Relaxed structures from a DFT study of the reaction O-Ti(OtBu)3* + H2O → O-Ti(OH)(OtBu)2* + tBuOH (co-reactant's ligand exchange; following O-H* + Ti(OtBu)4 → O-Ti(OtBu)3* + tBuOH; the grafted Ti is bonded to one O of the surface) on α-cristobalite SiO2(101) with 4.9 single silanols per nm²

They can include metastable forms, forms that only their symmetry keeps from distorting, and reference structures, such as a clean host or a free molecule. Many lattices were held, and may come from another functional. Learned potentials proposed many of the starting structures, and made any amorphous part.

A slab (8 C, 34 H, 67 O, 32 Si and 1 Ti atoms), relaxed in r2SCAN+rVV10 with the first 40 atoms held:
142
Lattice="12.8567 0 0 -2.0524 12.6918 0 0 0 25" pbc="T T F"
H 7.08 2.814 6
H 3.353 5.987 6
H -0.375 9.16 6
H 8.755 12.333 6
H 1.73 0.184 6.474
H 10.859 3.357 6.474
H 7.132 6.53 6.474
H 3.405 9.703 6.474
O 5.86 1.102 7.332
O 2.133 4.275 7.332
O 11.262 7.448 7.332
O 7.535 10.621 7.332
Si 6.589 2.542 7.355
Si 2.862 5.715 7.355
Si -0.866 8.888 7.355
Si 8.264 12.061 7.355
Si 2.254 0.295 7.843
O 9.267 0.518 7.774
Si 11.383 3.467 7.843
O 5.539 3.691 7.774
Si 7.656 6.64 7.843
O 1.812 6.864 7.774
Si 3.929 9.813 7.843
O 10.941 10.037 7.774
O 0 2.816 7.898
O 9.129 5.989 7.898
O 5.402 9.162 7.898
O 1.675 12.335 7.898
Si 5.232 0.017 8.345
O 2.383 1.84 8.29
Si 1.505 3.19 8.345
O 11.512 5.013 8.29
Si 10.634 6.363 8.345
O 7.785 8.186 8.29
Si 6.907 9.536 8.345
O 4.058 11.358 8.29
O 7.806 2.577 8.414
O 4.078 5.75 8.414
O 0.351 8.923 8.414
O 9.481 12.096 8.414
Si 1.648 8.063 8.846
Si 10.781 11.239 8.846
Si 9.107 1.72 8.852
O 10.408 2.677 8.865
Si 5.378 4.892 8.856
O 6.681 5.848 8.865
O 2.953 9.018 8.868
O -0.773 12.193 8.866
O 5.262 0.697 9.807
O 1.543 3.829 9.826
O 10.639 6.999 9.83
O 6.924 10.147 9.841
O 1.423 7.451 10.323
O 10.579 10.655 10.337
O 8.942 1.133 10.352
O 5.184 4.33 10.358
Si 4.605 0.413 11.248
O 0.095 2.16 11.234
O 1.814 11.664 11.152
Si 0.889 3.572 11.274
O 9.224 5.345 11.294
Si 10.006 6.763 11.294
O 5.511 8.488 11.323
Si 6.305 9.896 11.307
O 3.566 1.581 11.639
O -0.124 4.78 11.622
O 8.998 7.972 11.661
O 5.284 11.105 11.655
Si 1.955 7.649 11.836
Si -1.734 10.863 11.845
Si 9.444 1.352 11.878
Si 5.68 4.51 11.892
O 3.417 7.002 12.021
O -0.259 10.225 12.012
O 10.911 0.73 12.133
O 7.151 3.877 12.092
O 2.119 9.22 12.178
O -1.596 12.428 12.221
O 9.548 2.915 12.252
O 5.798 6.064 12.32
Si 1.29 10.603 12.261
O 5.79 0.442 12.351
Si 12.463 1.103 12.366
O 2.041 3.569 12.409
Si 8.684 4.276 12.393
O 11.194 6.78 12.392
Si 4.93 7.424 12.412
O 7.48 9.943 12.418
Si 5.054 12.291 12.725
O 8.392 0.567 12.834
Si 3.363 2.713 12.79
O 4.645 3.702 12.838
Si -0.353 5.912 12.76
O 0.921 6.911 12.839
Si 8.825 9.116 12.802
O 10.1 10.109 12.839
O 1.57 11.278 13.696
O -0.154 1.755 13.841
O 8.809 4.892 13.889
O 5.106 8.019 13.904
H 0.757 1.708 14.173
O 3.028 2.051 14.227
H 9.698 5.09 14.211
O -0.678 5.213 14.194
O 4.686 11.646 14.193
H -0.338 4.323 14.337
O 8.707 8.5 14.295
H 4.47 8.616 14.351
H 7.955 7.924 14.469
H 5.173 10.866 14.49
H -0.281 9.402 14.619
H 3.658 1.436 14.67
H -0.703 11.879 14.899
H 7.095 1.566 15.13
H 5.77 2.747 15.105
Ti 2.489 11.275 15.261
O 3.618 9.758 15.495
O 4.748 0.369 15.638
H 11.255 9.028 15.728
C -0.532 9.251 15.672
C 6.387 2.118 15.752
H 0.025 8.387 16.045
H 10.834 11.573 16.04
C -0.942 11.717 15.953
H 3.258 9.131 16.132
H 6.956 2.772 16.418
O 1.214 10.747 16.375
C -0.201 10.496 16.487
H -0.66 12.611 16.518
C 5.519 1.161 16.561
H 3.901 2.573 16.828
H 5.014 12.351 16.767
C 6.376 0.221 17.403
C 4.527 1.918 17.438
H 3.882 1.214 17.971
C -0.491 10.28 17.966
H 3.69 12.21 17.955
H 6.966 0.783 18.131
H -1.557 10.093 18.118
H 5.058 2.53 18.172
H 0.069 9.418 18.341
H -0.204 11.161 18.545

A slab (8 C, 34 H, 67 O, 32 Si and 1 Ti atoms), relaxed in r2SCAN+rVV10 with the first 40 atoms held:
142
Lattice="12.8567 0 0 -2.0524 12.6918 0 0 0 25" pbc="T T F"
H 7.08 2.814 6
H 3.353 5.987 6
H -0.375 9.16 6
H 8.755 12.333 6
H 1.73 0.184 6.474
H 10.859 3.357 6.474
H 7.132 6.53 6.474
H 3.405 9.703 6.474
O 5.86 1.102 7.332
O 2.133 4.275 7.332
O 11.262 7.448 7.332
O 7.535 10.621 7.332
Si 6.589 2.542 7.355
Si 2.862 5.715 7.355
Si -0.866 8.888 7.355
Si 8.264 12.061 7.355
Si 2.254 0.294 7.843
O 9.266 0.518 7.774
Si 11.383 3.467 7.843
O 5.539 3.691 7.774
Si 7.656 6.64 7.843
O 1.812 6.864 7.774
Si 3.929 9.813 7.843
O 10.942 10.037 7.774
O 0 2.816 7.898
O 9.129 5.989 7.898
O 5.402 9.162 7.898
O 1.675 12.335 7.898
Si 5.232 0.017 8.345
O 2.383 1.84 8.29
Si 1.505 3.19 8.345
O 11.512 5.013 8.29
Si 10.634 6.363 8.345
O 7.785 8.186 8.29
Si 6.907 9.536 8.345
O 4.058 11.358 8.29
O 7.806 2.577 8.414
O 4.078 5.75 8.414
O 0.351 8.923 8.414
O 9.48 12.096 8.414
Si 9.112 1.723 8.848
Si 10.771 11.238 8.844
O 10.409 2.682 8.863
Si 5.378 4.892 8.857
O 6.68 5.849 8.866
Si 1.648 8.064 8.851
O 2.955 9.016 8.87
O -0.772 12.183 8.87
O 5.275 0.629 9.845
O 1.543 3.832 9.822
O 10.688 7.016 9.817
O 6.914 10.141 9.845
O 8.967 1.15 10.347
O 1.424 7.478 10.341
O 10.476 10.659 10.321
O 5.193 4.325 10.361
O 0.176 2.085 11.224
O 9.217 5.328 11.176
Si 10.014 6.735 11.247
O 1.807 11.614 11.222
Si 4.646 0.342 11.306
Si 0.912 3.528 11.271
Si 6.303 9.92 11.322
O 5.503 8.506 11.352
O -0.144 4.696 11.635
O 8.989 7.925 11.601
O 3.618 1.535 11.676
O 5.322 11.142 11.689
O -0.332 10.125 11.839
Si 11.059 10.801 11.818
Si 9.468 1.387 11.869
Si 5.688 4.503 11.896
Si 1.918 7.643 11.871
O 10.929 0.752 12.132
O 7.175 3.909 12.107
O 3.394 7.022 12.055
O 9.599 2.958 12.233
Si 8.718 4.304 12.335
O 5.778 6.065 12.315
O 2.03 9.199 12.302
Si 1.161 10.563 12.268
O -1.627 12.347 12.255
Si 12.492 1.062 12.369
O 2.085 3.562 12.38
O 11.168 6.716 12.382
Si 4.913 7.425 12.404
O 7.492 9.915 12.42
O 5.782 0.324 12.457
O 8.389 0.673 12.814
Si 3.39 2.691 12.791
O 4.675 3.679 12.849
Si -0.379 5.843 12.754
O 0.896 6.836 12.834
Si 8.797 9.031 12.769
O 10.082 10.014 12.84
Si 5.136 12.285 12.838
O 1.137 11.248 13.729
O -0.102 1.737 13.831
O 8.928 5.024 13.789
O 4.936 8.043 13.919
H 0.821 1.725 14.135
H 9.831 4.975 14.139
O 2.997 2.067 14.233
O -0.737 5.149 14.186
H 8.677 7.333 14.209
O 8.528 8.288 14.192
H -0.377 4.267 14.342
H 5.799 8.3 14.269
O 5.165 11.708 14.331
H -0.617 9.037 14.532
H 3.546 1.388 14.681
H 4.501 11.061 14.66
H 3.552 9.21 14.957
H -1.481 11.355 15.033
O 3.313 10.081 15.311
Ti 1.829 11.152 15.395
H 5.473 2.551 15.579
H 11.044 8.287 15.591
C -0.815 8.735 15.565
H 6.716 1.286 15.716
O 4.324 0.179 15.792
H -0.082 7.979 15.861
H 10.11 10.662 16.056
C -1.717 11.032 16.051
C 5.96 1.853 16.266
C -0.756 9.938 16.499
O 0.579 10.478 16.453
H -1.65 11.896 16.718
C 4.94 0.905 16.884
H 3.338 2.355 16.93
H 6.456 2.436 17.048
H 4.338 12.035 17.256
C 3.832 1.656 17.609
C 3.564 12.584 17.8
C -1.012 9.53 17.942
H 3.087 0.954 17.993
H 10.835 9.126 18.046
H 2.831 11.873 18.197
H -0.296 8.765 18.252
H 4.243 2.222 18.45
H 6.085 0.398 18.648
H -0.911 10.393 18.604

A slab (8 C, 34 H, 67 O, 32 Si and 1 Ti atoms), relaxed in r2SCAN+rVV10 with the first 40 atoms held:
142
Lattice="12.8567 0 0 -2.0524 12.6918 0 0 0 25" pbc="T T F"
H 7.08 2.814 6
H 3.353 5.987 6
H -0.375 9.16 6
H 8.755 12.333 6
H 1.73 0.184 6.474
H 10.859 3.357 6.474
H 7.132 6.53 6.474
H 3.405 9.703 6.474
O 5.86 1.102 7.332
O 2.133 4.275 7.332
O 11.262 7.448 7.332
O 7.535 10.621 7.332
Si 6.589 2.542 7.355
Si 2.862 5.715 7.355
Si -0.866 8.888 7.355
Si 8.264 12.061 7.355
Si 2.254 0.295 7.843
O 9.267 0.518 7.774
Si 11.383 3.467 7.843
O 5.539 3.691 7.774
Si 7.656 6.64 7.843
O 1.812 6.864 7.774
Si 3.929 9.813 7.843
O 10.941 10.037 7.774
O 0 2.816 7.898
O 9.129 5.989 7.898
O 5.402 9.162 7.898
O 1.675 12.335 7.898
Si 5.232 0.017 8.345
O 2.383 1.84 8.29
Si 1.505 3.19 8.345
O 11.512 5.013 8.29
Si 10.634 6.363 8.345
O 7.785 8.186 8.29
Si 6.907 9.536 8.345
O 4.058 11.358 8.29
O 7.806 2.577 8.414
O 4.078 5.75 8.414
O 0.351 8.923 8.414
O 9.481 12.096 8.414
Si 9.112 1.724 8.845
Si 1.647 8.064 8.849
Si 10.772 11.237 8.846
O 10.409 2.683 8.863
Si 5.378 4.892 8.856
O 6.68 5.849 8.866
O 2.954 9.016 8.87
O -0.772 12.182 8.869
O 5.271 0.618 9.85
O 1.548 3.83 9.824
O 10.692 7.017 9.815
O 6.906 10.145 9.844
O 8.964 1.151 10.342
O 1.424 7.471 10.338
O 10.474 10.664 10.324
O 5.194 4.321 10.359
O 0.191 2.07 11.213
O 9.209 5.331 11.164
Si 10.013 6.733 11.242
O 1.806 11.61 11.249
Si 4.647 0.337 11.315
Si 0.92 3.516 11.272
O 5.491 8.511 11.344
Si 6.295 9.923 11.321
O -0.146 4.678 11.637
O 8.992 7.926 11.592
O 3.622 1.534 11.681
O 5.32 11.146 11.701
O -0.338 10.118 11.836
Si 11.055 10.797 11.825
Si 9.473 1.393 11.861
Si 5.69 4.502 11.893
Si 1.914 7.634 11.868
O 10.933 0.755 12.116
O 7.176 3.908 12.106
O 3.392 7.016 12.058
O 9.606 2.964 12.221
Si 8.719 4.306 12.325
O 5.782 6.066 12.304
O 2.023 9.186 12.304
Si 1.151 10.551 12.284
O -1.629 12.341 12.27
Si 12.495 1.059 12.363
O 2.087 3.552 12.388
O 11.166 6.701 12.379
Si 4.912 7.423 12.394
O 7.486 9.911 12.415
O 5.786 0.331 12.463
O 8.395 0.686 12.809
Si 3.396 2.687 12.798
Si -0.382 5.827 12.751
O 0.892 6.824 12.83
Si 8.788 9.025 12.765
O 10.072 10.009 12.841
Si 5.143 12.298 12.842
O 4.675 3.683 12.85
O -0.112 1.759 13.817
O 8.936 5.03 13.777
O 1.119 11.204 13.755
O 4.949 8.04 13.912
H 0.8 1.722 14.146
H 9.838 4.971 14.129
O 3.015 2.061 14.244
O -0.731 5.134 14.187
H 8.678 7.322 14.198
O 8.495 8.271 14.176
H -0.403 4.235 14.318
H 5.822 8.259 14.264
O 5.181 11.742 14.344
H -0.613 8.954 14.522
H 3.549 1.367 14.68
H 4.528 11.082 14.663
H 3.659 9.21 14.837
O 3.362 10.047 15.232
Ti 1.852 11.055 15.405
H 1.364 7.797 15.515
C -1.095 8.976 15.505
H 11.137 8.083 15.592
H 11.113 9.853 15.551
H 6.598 1.318 15.78
H 5.295 2.528 15.787
O 4.281 0.078 15.875
C 5.842 1.807 16.399
C 0.896 7.821 16.504
O 0.715 10.214 16.478
H 0.351 6.883 16.634
C -0.057 9.004 16.617
C 4.896 0.769 16.988
H 3.215 2.112 17.158
H 6.346 2.354 17.2
H 4.385 11.962 17.219
H 1.68 7.885 17.263
C 3.775 1.417 17.788
C 3.607 12.439 17.821
C -0.715 9.058 17.988
H -1.32 8.162 18.149
H -1.364 9.933 18.061
H 3.088 0.654 18.165
H 2.927 11.669 18.203
H 4.182 1.969 18.639
H 6.135 0.23 18.678
H 0.042 9.115 18.773
